Calculated properties

- Mg3RhAu in Cmcm: r2SCAN electric field gradient Vzz at Au -0.76 ×10²¹ V/m², (Vxx − Vyy)/Vzz at the Au site 0.68, abs(CQ) for Au 10.0 MHz, highest-frequency Au NQR line 5.38 MHz
- LaYPtAu in Amm2: r2SCAN electric field gradient Vzz at Pt -26.6 ×10²¹ V/m², (Vxx − Vyy)/Vzz at the Pt site 0.55, electric field gradient Vzz at Au 20.2 ×10²¹ V/m², (Vxx − Vyy)/Vzz at the Au site 0.19, abs(CQ) for Au 267 MHz, highest-frequency Au NQR line 134 MHz
- NiAuZn in I4mm: r2SCAN electric field gradient Vzz at Au 5.87 ×10²¹ V/m², (Vxx − Vyy)/Vzz at the Au site 0.00
- HfAuZn in P-6m2: r2SCAN electric field gradient Vzz at Hf -14.8 ×10²¹ V/m², abs(CQ) for Hf 1209 MHz, highest-frequency Hf NQR line 259 MHz, electric field gradient Vzz at Au 30.9 ×10²¹ V/m², (Vxx − Vyy)/Vzz at the Au site 0.00
- IrV3O9 in C2/c: r2SCAN+U electric field gradient Vzz at Ir -5.04 ×10²¹ V/m², (Vxx − Vyy)/Vzz at the Ir site 0.43, abs(CQ) for Ir 99.5 MHz, highest-frequency Ir NQR line 51.3 MHz
- Cu4Au in I4/m: r2SCAN electric field gradient Vzz at Au 2.98 ×10²¹ V/m², (Vxx − Vyy)/Vzz at the Au site 0.00
- Ba2HgBr6 in P2_1/c: r2SCAN+rVV10 electric field gradient Vzz at Hg -22.2 ×10²¹ V/m², (Vxx − Vyy)/Vzz at the Hg site 0.57
- HfPt2Ag in I4/mmm: r2SCAN electric field gradient Vzz at Hf -9.47 ×10²¹ V/m², abs(CQ) for Hf 772 MHz, highest-frequency Hf NQR line 165 MHz, electric field gradient Vzz at Pt 3.88 ×10²¹ V/m², (Vxx − Vyy)/Vzz at the Pt site 0.00